Simulation summary

Calculations on gaseous Si(iBu)F3 (name: trifluoro(isobutyl)silane) with CCSD(T)//ωB97X-D3(BJ) (remark: the ion is at best metastable; a dipole-bound anion wouldn't show in this basis) yield an adiabatic EA of -0.94 eV.
Calculations on gaseous SbMe2(OiPr) (name: isopropoxodimethylantimony) with r²SCAN-D4//ωB97X-D3(BJ) (remark: not checked against measurements; the ion is at best metastable) yield an adiabatic EA of -0.06 eV and a vertical detachment energy of the anion of 0.52 eV.
With CCSD(T)//ωB97X-D3(BJ), we obtain for gaseous Ni(CO)(PF3) (name: carbonyl(trifluorophosphine)nickel) (remark: not checked against measurements; spin-contaminated) an adiabatic EA of 0.63 eV and a vertical detachment energy of the anion of 0.93 eV.